compound  space group  functional  result
tetragonal Ga2CuAsTe2  I-4m2  r²SCAN+rVV10  ab-plane hole mass 0.32 m₀; c-axis hole effective mass 0.49 m₀
BaCa10Mg2  Fmmm  DFT-r2SCAN  interband contribution to ε_2 at 3 eV 1.8; interband contribution to ε_2 at 5 eV 3.1
monoclinic C7H8ClNO2  P21/c  r²SCAN+rVV10  m_h* along b 4.9 m₀; hole effective mass m_h* at 2° from the (001) normal 11 m₀; hole effective mass at 2 degrees from the crystallographic a direction 16 m₀
BaSrMgTaO6  F-43m  DFT-r2SCAN  interband contribution to ε_2 at 3 eV 0.16; interband contribution to ε_2 at 5 eV 0.20
orthorhombic Cu10LaCa  Pmmm  DFT-r2SCAN  average net Bader charge per Ca atom 1.40 e; average net Bader charge per La atom 1.47 e; average net Bader charge per Cu atom -0.29 e
monoclinic HgMgS2  Cm  DFT-r2SCAN  m_h* along b 0.81 m₀; hole mass 28° off [101] 1.3 m₀; hole mass 16° off [10−1] 3.2 m₀
CaYRh4Ge4  P4/mmm  DFT-r2SCAN  plasma frequency 3.92 eV; √⟨v_F²⟩ 5.04 ×10⁵ m/s; ρ·λ 17.7 ×10⁻¹⁶ Ω m²; minimum plasma frequency 3.50 eV; maximum plasma frequency 4.66 eV; ρλ along the most favorable axis 14.7 ×10⁻¹⁶ Ω m²
C8H8Cl4N4Pt  Cmce  r²SCAN+rVV10 shifted to the HSE06 gap  photon energy at which the direct absorption coefficient reaches 1 μm⁻¹ 3.68 eV; computed absorption threshold measured from the band-gap energy 0.19 eV; photon energy at which the direct absorption coefficient reaches 10 μm⁻¹ 4.22 eV; direct contribution to the absorption coefficient at 589 nm 0.00 per μm; ideal solar cell efficiency for a 0.5 μm thick absorber with direct absorption only 0.9 %